| formula | symmetry | system | theory | result |
|---|---|---|---|---|
| KNaNb2Te4 | P-3m1, No. 164 | (0001) face | r2SCAN+rVV10 | work function Φ 2.03 eV |
| Ca6BeZn14Sb14 | P3, No. 143 | treated as non-magnetic | HSEsol | calculated band gap 0.52 eV |